Simulation summary

compound & theory & remark & breaking Cl-Si bond distance at the TS [angstrom] & q_Bader(ads) at the TS [e] & zero-point energy correction to the forward activation energy [eV] \\
\hline
SiClI* dissociation into SiI* and Cl* on the Si-terminated C49-TiSi2(021) surface (a < c < b) & rev-vdW-DF2 & the saddle has no imaginary mode on a rigid slab; the surface itself rearranges & 2.51 & -0.59 & -0.01 \\